Simulation summary

gaseous GaCp, name: (cyclopentadienyl)gallium | binary-encounter-Bethe (BEB) theory on G0W0 levels//ωB97X-D3(BJ) (remark: not checked against measurements) | total electron-impact ionization cross section at 10 eV: 0.597 Å² | total electron-impact ionization cross section at 12 eV: 1.73 Å² | total electron-impact ionization cross section at 15 eV: 3.57 Å² | total electron-impact ionization cross section at 20 eV: 6.87 Å² | total electron-impact ionization cross section at 30 eV: 11.4 Å² | total electron-impact ionization cross section at 50 eV: 15.0 Å²
gaseous V(SiMe3)Cl3, name: trichloro(trimethylsilyl)vanadium | binary-encounter-Bethe (BEB) theory on G0W0 levels//ωB97X-D3(BJ) (remark: not checked against measurements) | total electron-impact ionization cross section at 10 eV: 0.136 Å² | total electron-impact ionization cross section at 12 eV: 0.637 Å² | total electron-impact ionization cross section at 15 eV: 3.81 Å² | total electron-impact ionization cross section at 20 eV: 10.5 Å² | total electron-impact ionization cross section at 30 eV: 19.2 Å² | total electron-impact ionization cross section at 50 eV: 25.9 Å²
gaseous H2CS, name: thioformaldehyde | binary-encounter-Bethe (BEB) theory on G0W0 levels//ωB97X-D3(BJ) (remark: not checked against measurements) | total electron-impact ionization cross section at 10 eV: 0.118 Å² | total electron-impact ionization cross section at 12 eV: 0.538 Å² | total electron-impact ionization cross section at 15 eV: 1.43 Å² | total electron-impact ionization cross section at 20 eV: 2.94 Å² | total electron-impact ionization cross section at 30 eV: 5.02 Å² | total electron-impact ionization cross section at 50 eV: 6.47 Å²
gaseous MoHCl, name: chlorohydridomolybdenum | binary-encounter-Bethe (BEB) theory on G0W0 levels//ωB97X-D3(BJ) (remark: not checked against measurements) | total electron-impact ionization cross section at 10 eV: 0.265 Å² | total electron-impact ionization cross section at 12 eV: 0.985 Å² | total electron-impact ionization cross section at 15 eV: 2.89 Å² | total electron-impact ionization cross section at 20 eV: 5.44 Å² | total electron-impact ionization cross section at 30 eV: 8.33 Å² | total electron-impact ionization cross section at 50 eV: 10.2 Å²
gaseous TaCl4(Me-amd), name: tetrachloro(N,N'-dimethylacetamidinato)tantalum | binary-encounter-Bethe (BEB) theory on G0W0 levels//ωB97X-D3(BJ) (remark: not checked against measurements) | total electron-impact ionization cross section at 10 eV: 0.116 Å² | total electron-impact ionization cross section at 12 eV: 1.20 Å² | total electron-impact ionization cross section at 15 eV: 5.26 Å² | total electron-impact ionization cross section at 20 eV: 13.1 Å² | total electron-impact ionization cross section at 30 eV: 23.9 Å² | total electron-impact ionization cross section at 50 eV: 32.3 Å²
gaseous SnMe(NH2), name: amido(methyl)tin | binary-encounter-Bethe (BEB) theory on G0W0 levels//ωB97X-D3(BJ) (remark: not checked against measurements) | total electron-impact ionization cross section at 10 eV: 0.511 Å² | total electron-impact ionization cross section at 12 eV: 1.39 Å² | total electron-impact ionization cross section at 15 eV: 2.87 Å² | total electron-impact ionization cross section at 20 eV: 5.45 Å² | total electron-impact ionization cross section at 30 eV: 8.65 Å² | total electron-impact ionization cross section at 50 eV: 10.8 Å²
gaseous Ti(NHtBu)(OMe)3, name: (tert-butylamido)trimethoxotitanium | binary-encounter-Bethe (BEB) theory on Hartree-Fock orbitals with an ωB97M-V threshold (remark: not checked against measurements) | total electron-impact ionization cross section at 10 eV: 0.299 Å² | total electron-impact ionization cross section at 12 eV: 0.663 Å² | total electron-impact ionization cross section at 15 eV: 2.71 Å² | total electron-impact ionization cross section at 20 eV: 8.30 Å² | total electron-impact ionization cross section at 30 eV: 17.5 Å² | total electron-impact ionization cross section at 50 eV: 25.9 Å²
gaseous InMe2(nPr), name: dimethyl(propyl)indium | binary-encounter-Bethe (BEB) theory on G0W0 levels//ωB97X-D3(BJ) (remark: not checked against measurements) | total electron-impact ionization cross section at 10 eV: 0.345 Å² | total electron-impact ionization cross section at 12 eV: 1.03 Å² | total electron-impact ionization cross section at 15 eV: 3.28 Å² | total electron-impact ionization cross section at 20 eV: 7.93 Å² | total electron-impact ionization cross section at 30 eV: 14.5 Å² | total electron-impact ionization cross section at 50 eV: 19.6 Å²
gaseous Hf(SiH3)Cl3, name: trichloro(silyl)hafnium | binary-encounter-Bethe (BEB) theory on G0W0 levels//ωB97X-D3(BJ) (remark: not checked against measurements) | total electron-impact ionization cross section at 10 eV: 0.0336 Å² | total electron-impact ionization cross section at 12 eV: 0.411 Å² | total electron-impact ionization cross section at 15 eV: 2.96 Å² | total electron-impact ionization cross section at 20 eV: 7.94 Å² | total electron-impact ionization cross section at 30 eV: 14.1 Å² | total electron-impact ionization cross section at 50 eV: 18.4 Å²
gaseous MoS3, name: molybdenum trisulfide | binary-encounter-Bethe (BEB) theory on G0W0 levels//ωB97X-D3(BJ) (remark: not checked against measurements) | total electron-impact ionization cross section at 10 eV: 0.331 Å² | total electron-impact ionization cross section at 12 eV: 1.80 Å² | total electron-impact ionization cross section at 15 eV: 5.11 Å² | total electron-impact ionization cross section at 20 eV: 9.32 Å² | total electron-impact ionization cross section at 30 eV: 14.4 Å² | total electron-impact ionization cross section at 50 eV: 17.4 Å²
gaseous RuOBr4, name: tetrabromooxoruthenium | binary-encounter-Bethe (BEB) theory on G0W0 levels//ωB97X-D3(BJ) (remark: not checked against measurements) | total electron-impact ionization cross section at 10 eV: 0.0643 Å² | total electron-impact ionization cross section at 12 eV: 1.43 Å² | total electron-impact ionization cross section at 15 eV: 5.09 Å² | total electron-impact ionization cross section at 20 eV: 10.8 Å² | total electron-impact ionization cross section at 30 eV: 17.9 Å² | total electron-impact ionization cross section at 50 eV: 22.9 Å²
gaseous Rh(OAc)2, name: bis(acetato)rhodium | binary-encounter-Bethe (BEB) theory on G0W0 levels//ωB97X-D3(BJ) (remark: not checked against measurements) | total electron-impact ionization cross section at 10 eV: 0.104 Å² | total electron-impact ionization cross section at 12 eV: 0.792 Å² | total electron-impact ionization cross section at 15 eV: 2.71 Å² | total electron-impact ionization cross section at 20 eV: 7.04 Å² | total electron-impact ionization cross section at 30 eV: 13.7 Å² | total electron-impact ionization cross section at 50 eV: 19.8 Å²
gaseous RhMeCl, name: chloro(methyl)rhodium | binary-encounter-Bethe (BEB) theory on G0W0 levels//ωB97X-D3(BJ) (remark: not checked against measurements) | total electron-impact ionization cross section at 10 eV: 0.243 Å² | total electron-impact ionization cross section at 12 eV: 1.13 Å² | total electron-impact ionization cross section at 15 eV: 3.12 Å² | total electron-impact ionization cross section at 20 eV: 6.28 Å² | total electron-impact ionization cross section at 30 eV: 10.3 Å² | total electron-impact ionization cross section at 50 eV: 13.3 Å²
gaseous SeMe2, name: dimethylselenium | binary-encounter-Bethe (BEB) theory on G0W0 levels//ωB97X-D3(BJ) (remark: not checked against measurements) | total electron-impact ionization cross section at 10 eV: 0.480 Å² | total electron-impact ionization cross section at 12 eV: 1.14 Å² | total electron-impact ionization cross section at 15 eV: 2.44 Å² | total electron-impact ionization cross section at 20 eV: 5.07 Å² | total electron-impact ionization cross section at 30 eV: 8.56 Å² | total electron-impact ionization cross section at 50 eV: 11.0 Å²
gaseous HfCl3(NHtBu), name: (tert-butylamido)trichlorohafnium | binary-encounter-Bethe (BEB) theory on G0W0 levels//ωB97X-D3(BJ) (remark: not checked against measurements) | total electron-impact ionization cross section at 10 eV: 0.0422 Å² | total electron-impact ionization cross section at 12 eV: 0.376 Å² | total electron-impact ionization cross section at 15 eV: 3.59 Å² | total electron-impact ionization cross section at 20 eV: 10.3 Å² | total electron-impact ionization cross section at 30 eV: 19.4 Å² | total electron-impact ionization cross section at 50 eV: 26.6 Å²
gaseous CaI2, name: calcium diiodide | binary-encounter-Bethe (BEB) theory on G0W0 levels//ωB97X-D3(BJ) (remark: not checked against measurements) | total electron-impact ionization cross section at 10 eV: 0.344 Å² | total electron-impact ionization cross section at 12 eV: 2.84 Å² | total electron-impact ionization cross section at 15 eV: 6.28 Å² | total electron-impact ionization cross section at 20 eV: 10.1 Å² | total electron-impact ionization cross section at 30 eV: 14.1 Å² | total electron-impact ionization cross section at 50 eV: 15.6 Å²